Calculated properties

an O vacancy with added 2 H near the interface of amorphous HfO2 on amorphous InGaZn4O7, 0.6 Å into the amorphous InGaZn4O7 from interface 1 by r2SCAN (remark: one site in one model; one charge is only metastable; the same calculation in HSE06 missed its lab check) => Fermi level above the amorphous InGaZn4O7 VBM at which charge states +2 and +1 have equal formation energy 3.67 eV
NiCl2(10-14) with one added NiCl2 unit, added Ni atom (originally bonded to 4 Cl) carrying 2 NH3, 1.44 nm² cell by r2SCAN+rVV10 => Bader partial charge on the nickel atom 1.14 e, total net charge on the ligands (Bader) 0.24 e, Δz(Ni), outward positive 0.55 Å, d_min(Ni–surface) 2.32 Å, number of unbroken bonds between the Ni atom and the surface 3
bare Pt(111), reaction MoO2Cl2 → MoO2Cl* + Cl* at a full inhibitor layer of 3-hexyne (bound by hexyne → C6H9* + ½ H2; 3.0 per nm²), 1.67 nm² cell by r2SCAN+rVV10 (remark: not checked against measurements; an unconfirmed saddle) => apparent activation energy relative to the separated reactants 1.36 eV, reaction barrier from the adsorbed state 2.09 eV, inhibitor-induced shift in transition-state energy (inhibited minus uninhibited surface, each at its best site) 2.96 eV
H-terminated Si0.5Ge0.5(100)-(2×1) (one H per dimer atom) after adsorption of 1.6 O atoms/nm², reaction O(g) → O(surface), 1.23 nm² slab cell by r2SCAN+rVV10 (remark: this method missed its lab check on metals; a rebuilt layer, which a real surface needn't reach; one random arrangement of the alloy) => mean energy of reaction for building up this coverage from zero -6.52 eV
the reaction CH3I* → CH3* + I* on Si-terminated tetragonal MoSi2(112) by optB88-vdW//rev-vdW-DF2 (remark: the same calculation in rev-vdW-DF2 missed its lab check) => energy barrier for the surface reaction from the adsorbed initial state 0.45 eV, saddle-point energy with respect to the gaseous reactant -0.12 eV
an isolated pair of neutral Be and S atoms, lowest electronic state found, relative to the separate atoms by scalar-relativistic PBE0 (remark: not checked against measurements) => interaction energy at a separation of 0.07 Å 8350.4 eV, interaction energy at a separation of 0.1 Å 4970.8 eV, interaction energy at a separation of 0.125 Å 3500.2 eV, interaction energy at a separation of 0.15 Å 2593.5 eV, interaction energy at a separation of 0.2 Å 1584.6 eV, interaction energy at a separation of 0.25 Å 1055.4 eV
AlN(0001), with NH2 on three in four of the top Al atoms and NH3 on the rest, surface N atom (bonded to 4 Al; 2.5 Å below the surface's top heavy atom; one of 12 alike) by r2SCAN+rVV10 (remark: the slab has an unscreened polarization field) => shortest N–Al bond 1.87 Å, max. N-Al bond distance 1.90 Å
electron-impact cracking of VI2 gas to VI⁺ + I + 2e⁻ by r2SCAN-D4//ωB97X-D3(BJ) (remark: not checked against measurements; includes a large, rough spin-orbit shift) => thermodynamic energy threshold E_thr at 0 K 10.57 eV
polar Pca2₁ phase of ZrO2 with 3.12 cat.% Ni and compensating vacancies on 1.56% of O sites, σ = 0, Zr31NiO63 SQS (one configuration), monodomain, direction 1 = longest axis, direction 3 = +P defined from the fluorite structure by HSE06 (remark: not checked against measurements) => elastic modulus C44 83 GPa, elastic modulus C55 74 GPa, elastic modulus C66 110 GPa
Ir80O20 in amorphous form, melt-and-quench method by PBEsol (remark: its elements have begun to separate, so it may depend on the cell's size; a learned potential made the glass) => shortest O–O distance 2.28 Å, shortest O–Ir nearest-neighbor distance 1.86 Å, shortest Ir–Ir distance 2.48 Å
amorphous HfO2 with 6.7 OH per nm², reaction [C6H5S]* + HfCl4 → Cl* + [C6H5S]HfCl3 at a full inhibitor layer of benzenethiol (bound by PhSH + OH* → C6H5S* + H2O; 4.2 per nm²), 1.19 nm² cell, gas at 10 Pa by transition-state theory on r2SCAN+rVV10 (remark: not checked against measurements; in the adsorbed product the ligand only bridges to the surface; one patch of a glass that a learned potential made; other bonds change too; with estimated vibrations) => log10 of the back-reaction rate constant in s⁻¹ at 250 °C 4.8, E_a,des of the gaseous product at 250 °C (Arrhenius) 0.79 eV, log10 of the product desorption prefactor in s⁻¹ (250 °C) 19.7, log10 of the first-order rate constant for desorption of the gaseous product in s⁻¹ at 250 °C 12.0
a free-standing (001) film of 6 cation layers cut from monoclinic (P21/c) Hf0.5Zr0.5O2, Hf and Zr in alternate planes, with 1 × (O replaced by 2 Cl) on each face per 27 Å² cell by HSE06 on r2SCAN+rVV10 geometries (remark: this method missed its lab check; the k-mesh can miss a band edge) => IE from the bulk valence band edge (higher-E_vac face) 9.33 eV, ionisation energy from the bulk band edge (face with the lower vacuum level) 8.89 eV
pristine Co(0001), reaction Ta(NMe2)5 → C10H29N5Ta* + H* (by C-H scission; Ta(NMe2)5 = pentakis(dimethylamido)tantalum), at a gas pressure of 10 Pa, in a 0.84 nm² simulation cell by transition-state theory on r2SCAN+rVV10 (remark: this method missed its lab check on sticking probabilities; crowded by its periodic images) => E_a(from adsorbed state, 250 °C) in the Arrhenius rate law 0.28 eV, log10(A / s⁻¹) for the reaction from the adsorbed state at 250 °C 12.6, log10 of the surface reaction rate constant relative to the adsorbed state, k in s⁻¹, T = 250 °C 9.9, log10 of the back-reaction rate constant in s⁻¹ at 250 °C 5.4, log10 of the reaction probability per surface collision at 250 °C 0.0
amorphous SiO2 with 4.1 OH per nm², reaction O-H* + HfCp(NMe2)3 → O-Hf(C5H5)(NMe2)2* + HNMe2 (HfCp(NMe2)3 = (cyclopentadienyl)tris(dimethylamido)hafnium) at a full inhibitor layer of acetic acid (bound by AcOH + OH* → C2H3O2* + H2O; 3.4 per nm²), less one molecule per cell,, 1.45 nm² cell by optB88-vdW//r2SCAN+rVV10 (remark: not checked against measurements; one patch of a glass that a learned potential made; the slab has a lower form) => ΔE, separated reactants → adsorbed products -1.88 eV, overall energy change of reaction from isolated reactants to isolated products -1.39 eV
AsI + H⁺ + 2e⁻ channel in the electron ionization of gas-phase AsHI by ωB97M-V//ωB97X-D3(BJ) (remark: not checked against measurements) => thermodynamic energy threshold E_thr at 0 K 16.21 eV
gas-phase reaction P(NHMe)3 → P(NHMe)2 + NHMe by ωB97M-V//PBE0-D3(BJ) (remark: not checked against measurements) => bond dissociation energy at 298 K (as an enthalpy) 323.6 kJ mol⁻¹, Gibbs free energy change of the reaction at 298 K and 1 bar 267 kJ mol⁻¹, Gibbs free energy change of the reaction at 500 K and 1 bar 228 kJ mol⁻¹, Gibbs free energy change of the reaction at 700 K and 1 bar 190 kJ mol⁻¹
gaseous SiMe3(nPr), name: trimethyl(propyl)silane by ωB97M-V without VV10//ωB97X-D3(BJ) => μ 0.02 D
individual Mg atom on free-standing graphene with a pore-6 defect (six atoms of one ring removed) and 6 O substitutionals on the rim sites by RPBE on r2SCAN+rVV10 geometries (remark: the same calculation in r2SCAN+rVV10 missed its lab check) => depth of the deepest binding site below the free-atom energy (positive if bound) -0.04 eV, E_TS (through-sheet penetration, free atom = 0) 0.56 eV, energy at the global minimum site vs. adatom on the pristine sheet -0.01 eV, transition-state energy of through-layer migration, adatom on the pristine layer as reference 0.51 eV
an isolated pair of neutral Li and Bi atoms, lowest electronic state found, classical scattering by the repulsive part of the potential, Li striking Bi at rest, by laboratory energy by scalar-relativistic r2SCAN (remark: not checked against measurements) => cross-section for nuclear stopping at an energy of 103 eV 16.0 eV Å², cross-section for nuclear stopping at an energy of 310 eV 25.8 eV Å², cross-section for nuclear stopping at an energy of 1033 eV 37.5 eV Å², cross-section for nuclear stopping at an energy of 3100 eV 47.1 eV Å²
polar Pca2₁ phase of HfO2 with 6.25 cat.% Y and compensating vacancies on 1.56% of O sites, (001) thin film under 0% biaxial strain, one quasirandom Hf30Y2O63 supercell by LDA (remark: not checked against measurements) => lattice parameter a 5.194 Å, unit-cell edge b 4.993 Å, lattice constant c 5.026 Å
amorphous InGaZnO4 of low density (5.24 g/cm³), H atom (neighbours Ga at 1.62 Å (which has 3 O), Zn at 1.77 Å (4 O); nearest O at 2.50 and 2.60 Å) at interstitial H (charge -1; as H on metal; nearest metals Ga at 1.6 Å, Zn at 1.8 Å, Ga at 3.0 Å, Zn at 3.2 Å and Ga at 3.3 Å) by HSE06 on r2SCAN geometries (remark: such values missed their lab check, which had only other elements; a learned potential made the glass; usually not the lowest form at this charge) => NQCC C_Q for ²H 0.071 MHz, asymmetry parameter of the nuclear quadrupole interaction 0.39
Al-substituted anatase TiO2 with 2 Al on the Ti sublattice and 1 vacancy on the O sublattice per 16 f.u., lowest in energy of the arrangements tried, relaxed to σ_ij = 0, P2/m space group, ideal anatase frame with a ≤ b, one domain, fixed-strain response at 0 K by r2SCAN+rVV10 with PBEsol's Born charges and ε∞ (remark: this method missed its lab check; its symmetry isn't settled) => effective dielectric constant along the b axis over a ±1 MV/cm field range 50.5, P_ind along b at 1 MV/cm 4.38 μC cm⁻², stored energy density U under an electric field of 1 MV/cm along b 2.19 J/cm³
gaseous GeMe3Br, name: bromotrimethylgermane by CCSD(T)//ωB97X-D3(BJ) (remark: not checked against measurements) => vertical IP 9.89 eV, adiabatic ionization energy 9.56 eV
the gas-phase reaction MoCp(allyl)(CO)2 → MoCp(allyl)(CO) + CO by a collision-limit estimate on CCSD(T)//PBE0-D3(BJ) (remark: not checked against measurements; a ground state's spin is unsure) => log10 of the upper-bound first-order rate constant (s⁻¹) in the high-pressure limit at 200 °C -3.4, log10 of the upper-bound first-order rate constant (s⁻¹) in the high-pressure limit at 300 °C 0.4, log10 of the upper-bound first-order rate constant (s⁻¹) in the high-pressure limit at 400 °C 3.1